{"formula": "amorphous-phase InGaZnO₄", "case": "O atom (bonded to 1 In and 3 Zn; 3.91 Å from the defect) at interstitial H (charge -1; as a hydroxyl; nearest metals Zn at 2.2 Å, Zn at 2.3 Å, Ga at 2.4 Å, In at 2.7 Å and In at 3.0 Å)", "xc": "r²SCAN", "remark": "not checked against measurements; a learned potential made the glass; it may ionize in a larger cell; metals trap two of the electrons, and in HSE06 such forms are almost never as stable as charge +1; includes a lasting rearrangement of the glass; without the cell's charged background, about 0.2 eV higher per unit of positive charge; with the core hole its sign may differ", "initial-state O 1s binding-energy shift (relative to its element's mean in the defect-free film) [eV]": 0.17, "initial-state O 1s binding-energy shift (relative to the same atom without the defect) [eV]": -0.44}